LDA predicts that a sheet of SnCuO2 (P4mm) (1 layer) (remark: doubtful) has a work function of 5.10 eV.

PBEsol predicts that the RuIr (1 1 0) surface (P4/mmm) (d_slab = 11.4 Å) has a work function of 5.37 eV.

PBEsol gives the CoAl3 (11-20) surface (R-3m) (d_slab = 4.2 Å) a work function of 4.24 eV.

PBEsol predicts that the (010) surface of NbW2Mo (Imm2) (9.1 Å film) has a work function of 4.68 eV.

PBE+D3(BJ) predicts that the (100) surface of MgIn3 (I4/mmm) (9.2 Å film) has a work function of 3.96 eV.

PBE predicts that the ZrRuN2 (11-20) surface (R-3m) (d_slab = 5.0 Å) has a work function of 4.04 eV.

rev-vdW-DF2 predicts that the Hf2TaC3 (0 1 0) surface (Immm) (d_slab = 9.1 Å) has a work function of 3.85 eV.

PBEsol gives the TiCoNiSi2 (1 0 0) surface (I-4m2) (d_slab = 3.6 Å) a work function of 4.39 eV.